Calculated properties

compound; symmetry; theory; mean linear thermal expansion at 300 K by r2SCAN [10⁻⁶/K]; mean linear thermal expansion from 300 to 1000 K by r2SCAN [10⁻⁶/K]; mean Grüneisen parameter at 300 K by r2SCAN; thermal pressure coefficient at 300 K by r2SCAN [MPa/K]
orthorhombic Ga4Ni4Y3; Immm; r²SCAN, quasi-harmonic to first order; 13.54; 14.1; 1.82; 4.31